First-principles data

crystal  case  theory  remark  result
clean Al(111)  surface Al atom (bonded to 9 Al, and to Pt of the adsorbate; 0.2 Å above the adsorbate-free surface's top heavy atom) beside reacted Pt(MeCp)Me3 (split into C3H9Pt (on Al) and C6H7 (on Al)), at a coverage of 0.91/nm²  RPBE ΔSCF on r²SCAN+rVV10 geometries  its lab check passed, but had no case like this; other products may be lower  Al 2p3/2 binding energy (referenced to the Fermi level, calibrated to one measured line) 73.11 eV; binding energy offset of the aluminum 2p3/2 photoemission peak from the substrate's own peak 0.47 eV
dimerized Si(100)-(2×1) slab with one Si–NH₂ and one Si–H bond per dimer (all Si–NH₂ on the same side of the row)  band of the N-C stretch of CH2 bonded to C and N (mixed with the N-C stretch of CH3 bonded to N; the higher in wavenumber of 2 such; 3 modes per cell) at the reacting site after the step N-H* + Hf(NEtMe)4 → N-Hf(NEtMe)3* + HNEtMe, 1.2 nm² supercell  r²SCAN+rVV10  not checked against measurements; the product may have lower forms  IR band intensity per simulation cell (electric field along the surface normal) 9.8 km/mol